At the LAK on r2SCAN geometries level, the β polymorph of Ga2O3 (C2/m) with 6.3×10²⁰ tungsten atoms per cm³ in place of 1.67% of its gallium atoms (ordered neutral dopants, site CN = 6 (O neighbors), undoped-host lattice (r2SCAN), site sym. m, w/o SOC) (remark: the same calculation in HSE06 missed its lab check; dopant states pin the Fermi level, so the carrier count is an estimate) shows a calculated Δ(EC − EV) on doping for the host-like band edges of 0.060 eV.

At the ωB97X-D3(BJ) level, gaseous TiEtCl3⁺ (doublet, cation of: trichloro(ethyl)titanium) shows a Ti Hirshfeld charge of 0.54 e, a total Hirshfeld charge of the C₂H₅ ligand of 0.45 e, a Hirshfeld charge on each Cl atom of 0.00 e, a Hirshfeld atomic spin population of titanium of 0.30, a Hirshfeld spin on the Et ligand of 0.72 and a Hirshfeld ρs per Cl atom of -0.01.